DFT results

| crystal | symmetry | system | method | electronic DOS in a window of about ±0.4 eV centered on the Fermi energy [states/eV per atom] |
|---|---|---|---|---|
| HfW₂N₃ | P3̄m1 | - | DFT (r2SCAN) | 0.499 |
| Ga₂NP | P3m1 | under an applied pressure of 1.5 GPa | DFT-PBE | 0.053 |